DFT results

formula & symmetry & case & method & remark & work function [eV] & expt. \\
\hline
(110)-oriented Hf3Rh2Ta surface & P4/mmm, #123 & 6.9 Å thick & r2SCAN & - & 4.14 & - \\
(110)-oriented Mo3W surface & Fm-3m, #225 & 6.7 Å thick & MS1 & - & 4.64 & - \\
PtNi2Al3 & P-3m1 & (10-10) surface, 7.2 Å film & r2SCAN & - & 4.58 & - \\
ThPtIn & P-62m & (10-10) surface, 13.0 Å film & N12 & - & 2.85 & - \\
ScTiNi & Pnma & (001) surface, 14.7 Å film & vdW-DF2 & - & 3.41 & - \\
(100)-oriented CoGe2Hf3 surface & Pnma, #62 & 15.8 Å thick & PBEsol & - & 4.24 & - \\
(11-20)-oriented AgCo2Cu surface & R3m, #160 & 3.9 Å thick & HSE12s & doubtful: the run may have ended in a false, metastable or unconverged electronic or spin state & 3.82 & - \\
(10-10)-oriented Al3Nb2Ni surface & P63/mmc, #194 & 8.9 Å thick & HSE06 & - & 4.09 & - \\
(101)-oriented Pt5ScZn4 surface & P4/mmm, #123 & 11.4 Å thick & SOGGA & - & 4.52 & - \\
TaMo2Se6 & Cm & sheet, 2 layers & r2SCAN+rVV10 & - & 5.57 & - \\
(010)-oriented AgPtY surface & Cmcm, #63 & 4.8 Å thick & r2SCAN & - & 2.61 & - \\
(001)-oriented pentamagnesium digallide surface & C2/c, #15 & 11.3 Å thick & MGGAC & - & 3.90 & - \\
Ba3RuN3 & P63/m & (0001) surface, 8.2 Å film & LDA & - & 1.77 & - \\
(100)-oriented Co2Ge2Y surface & I4/mmm, #139 & 3.9 Å thick & r2SCAN & - & 4.38 & - \\
(110)-oriented AlCo2Mo surface & P4/mmm, #123 & 9.5 Å thick & r2SCAN & - & 4.63 & - \\
BaCaZn & - & (110) film, about 11 Å thick & r2SCAN & - & 2.55 & - \\
In2Te & - & thin film exposing the (110) face, ~12 Å thick & HSE06 & doubtful: this k-mesh is coarse for a metal & 4.45 & - \\
(100)-oriented Au2In2La surface & I4/mmm, #139 & 8.7 Å thick & vdW-DF2 & - & 3.87 & - \\
(010)-oriented GeSc3Te2 surface & Fddd, #70 & 8.5 Å thick & HISS & - & 3.39 & - \\
(100)-oriented CaRh2Si2 surface & I4/mmm, #139 & 6.1 Å thick & SCAN+rVV10 & - & 4.34 & - \\
Pu3Ga & Pm-3m & (111) surface, 10.3 Å film & r2SCAN & not the ground state & 2.99 & - \\
ScV2B6 & P6/mmm & (10-10) surface, 13.6 Å film & PBEsol & - & 5.44 & - \\
Rh & Fm-3m & (001) surface, 5.7 Å film & optB88-vdW & - & 5.29 & Rh (Fm-3m): work function 5.05 eV (clean surface in vacuum) \\
Mg4CuZn & I422 & (100) surface, 9.8 Å film & optB88-vdW & - & 3.85 & - \\